{"compound": "Rh", "space_group": "Fm-3m", "system": "vanadium (V, which isn't a vacancy) on Rh's site", "method": "DFT (r2SCAN)", "remark": "the same calculation in PBEsol missed its lab check", "diagonal component of the isotropic elastic dipole tensor, P11 = P22 = P33 (positive for lattice expansion) [eV]": -1.6}
{"compound": "3C-SiC", "space_group": "F-43m", "system": "Si-site Mo, global-minimum configuration found for each charge state", "method": "hybrid DFT (HSE06)", "remark": "not checked against measurements", "diagonal component of the isotropic elastic dipole tensor, P11 = P22 = P33 (charge state 0, positive for lattice expansion) [eV]": 10.8}
{"compound": "diamond cubic Si", "system": "substitutional Te atom, global-minimum configuration found for each charge state", "method": "DD-r2SCAN", "diagonal component of the isotropic elastic dipole tensor, P11 = P22 = P33 (charge state 0, positive for lattice expansion) [eV]": 6.7}
{"compound": "rock salt TiN", "space_group": "Fm-3m", "system": "Ti-site Sn", "method": "RPBE", "remark": "not checked against measurements", "diagonal component of the isotropic elastic dipole tensor, P11 = P22 = P33 (positive for lattice expansion) [eV]": 12.6}